| Compound | Symmetry | System | Theory | Remark | Magnetization M [Bohr magnetons per atom] |
|---|---|---|---|---|---|
| AgCr4MnSe8 | F-43m | - | r2SCAN | - | 1.14 |
| Na2AuCoO4 | Pm | at 4 GPa | DD-r2SCANH | - | 0.00 |
| Co7Pt | Fm-3m | +3% (001) biaxial strain, out-of-plane dimension fixed | r2SCAN | - | 1.74 |
| RhCo2Cu2Al | Imm2 | - | vdW-DF | - | 0.50 |
| TiTcNiAl | F-43m | lattice parameters set to TiTcPtAl values | sX-LDA | doubtful | 0.00 |
| Fe2AgSe2 | I4/mmm | - | PBEsol | - | 0.77 |
| Ni2Cu3Pt3Al2 | Pm | lattice parameters set to Ni2Cu3Ag3Al2 values | TM | - | 0.14 |
| Ti3PbO | Pm-3m | - | LDA | - | 0.26 |
| Fe5CoRh2 | P42/mmc | - | vdW-DF2 | - | 2.16 |
| Hf2Ir2Co2SnAl | P-4m2 | - | MS0 | - | 0.38 |
| ZrRuMnAl | F-43m | ε_[001] = +0.8%, uniaxial | r2SCAN | - | 0.87 |
| Rb2CuVCl6 | P-3m1 | - | PBEsol+SOC | - | 0.20 |
| MgLa2CoO6 | R-3 | ε_[0001] = +0.8%, uniaxial | PBEsol | - | 0.10 |
| HfNbV2N4 | P4/mmm | - | HSE06 | - | 0.46 |
| fluorite-type AmO2 | - | +2.25% (001) biaxial strain | LDA+U | - | 1.67 |
| Cs2LiCrH6 | P-3m1 | collinear AFM, moments changing sign from one (0001) plane to the next | revTPSS | - | 0.00 |